First-principles data

r²SCAN+rVV10//rev-vdW-DF2 predicts that Si₃H₈(a) → SiH₃SiH₂SiH₂(a) + H(a) on Si-terminated Mo₃Si(110) predosed to a coverage of 7.4 Br atoms/nm² (1.35 nm² cell) (remark: the same calculation in rev-vdW-DF2 missed its lab check on clean surfaces' barriers; the layer rearranges into a higher form than its reference, and a lower one may exist; only an estimate, as no saddle converged) has a reverse activation barrier from the separately adsorbed products of 0.86 eV and an ETS relative to the gas-phase reactant of 0.70 eV.
optB88-vdW//rev-vdW-DF2 predicts that SiH₂Cl₂* → SiHCl₂* + H* on Co/Si-terminated CoSi(100) with 0.6 iPr-dad per nm² (1.56 nm² cell, iPr-dad: 1,4-diisopropyl-1,4-diazabutadiene) (remark: the same calculation in rev-vdW-DF2 missed its lab check on clean surfaces' barriers) has a reverse activation barrier from the separately adsorbed products of 0.28 eV and an ETS relative to the gas-phase reactant of -1.57 eV.
rev-vdW-DF2 predicts that NH₂* → NH* + H* over Ru(101̄5) with a NH precoverage of 8.9 per nm² (1.35 nm² cell) (remark: this method missed its lab check on clean surfaces' barriers; the layer rearranges into a higher form than its reference, and a lower one may exist) has a reverse activation barrier from the separately adsorbed products of 1.17 eV.
optB88-vdW//rev-vdW-DF2 gives chlorine-assisted abstraction CH₃OH* + Cl* → CH₃O* + HCl* on Mo(110) precovered with 8.9 Cl per nm² (1.12 nm² cell) (remark: the same calculation in rev-vdW-DF2 missed its lab check on clean surfaces' barriers; the layer rearranges into a higher form than its reference, and a lower one may exist; the saddle has no imaginary mode on a rigid slab) a reverse activation barrier from the separately adsorbed products of 0.84 eV.
r²SCAN+rVV10//rev-vdW-DF2 gives the reaction SiH4* → SiH3* + H* on Si-terminated TaSi2(10-12) precovered with 6.5 I per nm² (1.53 nm² cell) (remark: the same calculation in rev-vdW-DF2 missed its lab check on clean surfaces' barriers; the surface itself rearranges; the layer rearranges into a higher form than its reference, and a lower one may exist; an adsorbed state may be short-lived; the barrier may be far too high, as the path may not begin at the reactant's lowest pose; the search may have missed a lower arrangement of the layer; getting through the layer probably has a higher barrier) a reverse activation barrier from the separately adsorbed products of 0.26 eV.
optB88-vdW//rev-vdW-DF2 gives the reaction Si2H6* → 2 SiH3* on Rh(111) precovered with 1.3 hfac per nm² (1.57 nm² cell, hfac: hexafluoroacetylacetonate) (remark: the same calculation in rev-vdW-DF2 missed its lab check on clean surfaces' barriers; the path may rise further; only an estimate, as no saddle converged; further bonds break past the saddle) a reverse activation barrier from the separately adsorbed products of 4.29 eV and an ETS relative to the gas-phase reactant of -0.26 eV.
r²SCAN+rVV10//rev-vdW-DF2 predicts that the reaction SiH3Cl* → SiH2Cl* + H* on Si-terminated tetragonal WSi2(112) precovered with 18.5 W per nm² (1.24 nm² cell) (remark: the same calculation in rev-vdW-DF2 missed its lab check on clean surfaces' barriers; an adsorbed state may be short-lived; the surface itself rearranges; the layer rearranges into a higher form than its reference, and a lower one may exist; the layer is metastable; only an estimate, as no saddle converged; a reactant or product has no intact minimum) has a reverse activation barrier from the separately adsorbed products of 1.61 eV.
optB88-vdW//rev-vdW-DF2 predicts that the reaction Si2H6* → 2 SiH3* on Ni/Si-terminated NiSi(111) precovered with 1.9 dmap per nm² (1.54 nm² cell, dmap: 1-dimethylamino-2-propoxide) (remark: the same calculation in rev-vdW-DF2 missed its lab check on clean surfaces' barriers; the layer has a lower arrangement that the search missed) has a reverse activation barrier from the separately adsorbed products of 2.09 eV and an ETS relative to the gas-phase reactant of 0.15 eV.
r²SCAN+rVV10//rev-vdW-DF2 gives the reaction H2O* + O* → 2 OH* on Ru/Si-terminated CsCl-type RuSi(110) precovered with 14.4 Si per nm² (0.97 nm² cell) (remark: the same calculation in rev-vdW-DF2 missed its lab check on clean surfaces' barriers; the surface itself rearranges; an adsorbed state may be short-lived) a reverse activation barrier from the separately adsorbed products of 0.73 eV.
r²SCAN+rVV10//rev-vdW-DF2 gives the reaction Si3H8* → SiH3SiHSiH3* + H* on Si-terminated tetragonal MoSi2(112) precovered with 5.6 I per nm² (1.24 nm² cell) (remark: the same calculation in rev-vdW-DF2 missed its lab check on clean surfaces' barriers; the surface itself rearranges; the layer rearranges into a higher form than its reference, and a lower one may exist; the barrier may be far too high, as the path may not begin at the reactant's lowest pose; the search may have missed a lower arrangement of the layer) a reverse activation barrier from the separately adsorbed products of 1.41 eV.
RPBE//rev-vdW-DF2 predicts that the reaction SiHCl3* → SiHCl2* + Cl* on Si-terminated PtSi(011) (axes b < a < c) precovered with 3.8 CH2CHCH2 per nm² (1.58 nm² cell) (remark: the barrier may be too high, as the path starts above the reactants' lowest state; the layer rearranges into a higher form than its reference, and a lower one may exist; DFT didn't follow the whole path) has a reverse activation barrier from the separately adsorbed products of 2.78 eV and an ETS relative to the gas-phase reactant of 2.53 eV.